Simulation summary

AgAu (I4_1/amd, tetragonal) by DFT (r2SCAN) => interband ε_2 averaged over 800–2500 nm 17
Mg3CrBr8 (C2/m, monoclinic) by hybrid DFT (HSE06) => calculated min. direct gap 2.62 eV